Computed values

[CCSD(T)//ωB97X-D3(BJ)] gas-phase reaction CH3CH2OH + cyclo[NHSiH2NHSiH2] → CH3CH2OSiH2NHSiH2NH2, second reactant: a molecular model of a silazane ring of two Si; surface modeled: silicon nitride (remark: not checked against measurements; a structure keeps a stray imaginary mode): enthalpy of reaction at 298 K = -139.5 kJ/mol
[r2SCAN + Landauer transport] P substituting for Cu at the (101)[010] symmetric tilt grain boundary in θ-CuAl2, 1.08 solute atoms per nm² (remark: this method missed its lab check on pure metals' clean boundaries; a lower structure of the clean boundary exists; the solute hardly binds there; the solute's site lies off the boundary plane; may not be converged): added area-specific resistance vs. the undoped boundary = 0.146 fΩ m², RA = 0.814 fΩ m², mean probability of electron backscattering at the interface = 44.3 %, Landauer conductance per unit area = 0.5442 ×10¹⁵ S/m²
[r2SCAN on HSE06 geometries] MgO (magnesium oxide) (Fm-3m), phosphorus replacing oxygen (PO), charge 0, spin 1/2, about D3d symmetry, nucleus: Mg with 5 O at 1.95 to 2.18 Å and 1 P at 2.31 Å, 2.31 Å from the atom with the most spin, mean of 6 alike: e²qQ/h for ²⁵Mg = -12.4 MHz, integrated spin magnetization in the atom's Voronoi volume = 0.024 electrons
[ωB97M-V//ωB97X-D3(BJ)] the gas-phase ion-pair formation e⁻ + TaEtCl3 → TaCl3⁻ + C2H5⁺ + e⁻ (remark: not checked against measurements; a ground state's spin is unsure): thermochemical reaction threshold ΔE(0 K) = 9.37 eV
[LAK on r2SCAN geometries] amorphous In-Ga-Zn-O (In:Ga:Zn = 1:2:1), O atom (bonded to 2 Ga and 1 Zn; 2.72 Å from the defect) at an O vacancy holding one H (charge +1; as H on metal; the missing O was bonded to 1 In, 1 Ga and 1 Zn; nearest metals Ga at 1.8 Å, In at 2.1 Å, Zn at 2.5 Å, Ga at 2.8 Å and Zn at 3.4 Å) (remark: such values missed their lab check; a learned potential made the glass; the sign means little, as η is near 1): ¹⁷O quadrupolar coupling constant C_Q = -2.71 MHz
[r2SCAN with semicore states] low-density non-crystalline InGaZnO4 (mass density 5.53 g/cm³), O atom (bonded to 1 In, 1 Ga and 1 Zn at 1.83 to 2.07 Å), defect-free, quenched sample 8 (remark: such values missed their lab check; a learned potential made the glass): ¹⁷O quadrupolar coupling constant C_Q = 5.12 MHz
[PBEsol on r2SCAN geometries] InAs (indium arsenide) (F-43m), Sb on As's site at the antiphase boundary on (110), after sliding sideways from the ideal structure, charge 0 (remark: not checked against measurements; the reference site may not be converged): segregation energy at the site closest to the fault plane (negative = bound) = -0.159 eV
[PBE0-D3(BJ)] gaseous Ir(iPr-amd)(CO)2, iPr-amd: N,N'-diisopropylacetamidinato: shortest Ir–N bond distance between the central atom and a ligand = 2.070 Å, maximum Ir-N distance between the central atom and its ligands = 2.076 Å, distance from the central Ir to the ligand C atom = 1.840 Å, intrinsic atomic orbital charge on the central Ir = 0.49 e, Bader charge of the central Ir atom = 0.75 e
[optB88-vdW//r2SCAN+rVV10] a-Al2O3 with an OH site density of 7.2 sites/nm², reaction O-H* + Ru(EtCp)(NC4H4) → O-Ru(NC4H4)* + EtCpH (Ru(EtCp)(NC4H4) = (ethylcyclopentadienyl)(pyrrolyl)ruthenium), 1.11 nm² cell (remark: r2SCAN+rVV10 missed its lab check on barriers; a lower path may exist; one patch of a glass that a learned potential made; the slab has a lower form): activation energy from the adsorbed state = 2.51 eV, ETS relative to the separated reactants = 0.33 eV
[PBEsol + Landauer transport] Al-site Rh at a CsCl-type RhAl asymmetrical GB (Σ75, (3 -4 0)/(2 -11 10), 52.2°), lowest arrangement found, 1.5 antisite atoms per nm² (remark: the same calculation in r2SCAN missed its lab check on pure metals' clean boundaries): RA = 4.35 fΩ m², mean electron reflectivity seen from the (3 -4 0) grain = 65.2 %, mean electron reflectivity seen from the (2 -11 10) grain = 65.0 %, Landauer conductance per unit area = 0.1494 ×10¹⁵ S/m²
[harmonic transition-state theory on r2SCAN+rVV10//rev-vdW-DF2] Al–Me-amd bond scission in Al(Me-amd)Cl2* to AlCl2* + Me-amd* on the Al/Co-terminated CoAl(110) slab, Me-amd: N,N'-dimethylacetamidinate (remark: the same calculation in rev-vdW-DF2 missed its lab check on barriers; the slab's lower magnetic state isn't used): lg(k_fwd/s⁻¹) at 200 °C = 9.7, lg(k_fwd/s⁻¹) at 300 °C = 10.3, lg(k_fwd/s⁻¹) at 400 °C = 10.7, 300 °C reverse rate constant per site at unit coverages, log10(k/s⁻¹) = 9.8, log10 of the reaction probability per gas-surface collision at 300 °C = 0.0
[B2GP-PLYP-D3(BJ)//ωB97X-D3(BJ)] gas-phase dissociative ionization e⁻ + TiCl(OEt) → TiCl⁺ + OEt + 2 e⁻ (remark: not checked against measurements; a structure keeps a stray imaginary mode): thermochemical reaction threshold ΔE(0 K) = 11.91 eV
[PBEsol on HSE06 geometries] nitrided SiO2 on the (0001) and (000-1) faces of 4H-SiC, interstitial H (charge -1; 0.7 Å into the amorphous SiO2 from the interface at the C face (000-1) of 4H-SiC; nearest its centre are H at 0.0 Å, O at 1.0 Å and C at 1.6 Å) in a stack (remark: atoms' shifts narrowly missed their lab check; one small model of the interface; the H stays a proton, with its electrons on the stack's own atoms): initial-state contribution to the defect-induced O 1s binding-energy shift of an atom 1.0 Å from the defect's center = -2.18 eV, initial-state contribution to the defect-induced C 1s binding-energy shift of an atom 1.6 Å from the defect's center = -3.48 eV, initial-state contribution to the defect-induced Si 2p binding-energy shift of an atom 2.3 Å from the defect's center = -1.29 eV, initial-state contribution to the defect-induced Si 2p binding-energy shift of an atom 2.5 Å from the defect's center = -0.61 eV, initial-state contribution to the defect-induced Si 2p binding-energy shift of an atom 2.8 Å from the defect's center = -0.84 eV, initial-state contribution to the defect-induced O 1s binding-energy shift of an atom 2.8 Å from the defect's center = -0.54 eV
[rev-vdW-DF2//r2SCAN+rVV10] AlN(0001) with 75% of the surface Al atoms bearing NH2 and 25% bearing NH3, reaction Mo(PhEt)2 → Mo(PhEt)* + PhEt (Mo(PhEt)2 = bis(ethylbenzene)molybdenum), 1.00 nm² cell (remark: not checked against measurements; a structure isn't fully relaxed; the polar slab has an unscreened field): reaction energy from the separated reactants to the separated products = 1.03 eV
[HSE06 on r2SCAN geometries] indium gallium oxide (amorphous, 3 In per 1 Ga), O atom (bonded to 3 In at 2.03 to 2.21 Å), defect-free, quenched sample 3 (remark: such values missed their lab check; a learned potential made the glass): ¹⁷O quadrupolar coupling constant C_Q = 4.61 MHz
[r2SCAN on HSE06 geometries] 4H-SiC (P63mc), N on C's site next to a vacancy of C, 4H polytype, charge 0, spin 1/2, on the hexagonal site of C and the quasi-cubic site of C, about Cs symmetry, nucleus: Si with 4 C at 1.88 to 1.91 Å, 3.11 Å from the atom with the most spin, mean of 2 alike: integrated spin magnetization in the atom's Voronoi volume = 0.006 electrons